DFT results

compound, theory, remark, DC dielectric constant
amorphous In0.73Si0.21Ga0.06O1.6, r2SCAN, a learned potential made the glass, 13.2
amorphous Si73C20H7 at 2.381 g/cm³, r2SCAN, a learned potential made the glass, 16.4
amorphous Nb0.57Ti0.28Ta0.15O2.36, r2SCAN, a learned potential made the glass, 24.9
amorphous S0.61Ge0.21Si0.18, r2SCAN, a learned potential made the glass, 7.48
amorphous InZnOx (In:Zn = 76:24), r2SCAN, a learned potential made the glass, 15.6
amorphous Si0.68P0.16Ti0.16O2.08, r2SCAN, a learned potential made the glass, 4.97
amorphous Te0.46Ge0.3Se0.24, r2SCAN, a learned potential made the glass, 18.7
amorphous Te0.42As0.29Ge0.16Si0.13, r2SCAN, a learned potential made the glass, 15.9
amorphous Hf0.47Si0.31Zr0.22Ox, r2SCAN, a learned potential made the glass, 13.3
amorphous Hf73Sc18Si9 oxide, r2SCAN, a learned potential made the glass, 17.3
"amorphous silicon-carbon-nitrogen-hydrogen (43 at.% Si, 21 at.% C, 27 at.% N and 9 at.% H, density 2.429 g/cm³)", r2SCAN, a learned potential made the glass, 8.67
"amorphous silicon magnesium oxynitride (Mg/(Si+Mg) = 0.3, N/(N+O) = 0.34)", r2SCAN, a learned potential made the glass, 6.81